First-principles data

Compound  Space group  System  Method  Remark  Lattice thermal conductivity (a) [W/(m K)]  Lattice thermal conductivity (b) [W/(m K)]  Lattice thermal conductivity (c) [W/(m K)]
SnCuSbS4  Imma  at 300 K  r²SCAN  metallic, and in good metals electrons carry most of the heat; the lattice part leaves out scattering by electrons, so may be too high  2.2  2.0  1.9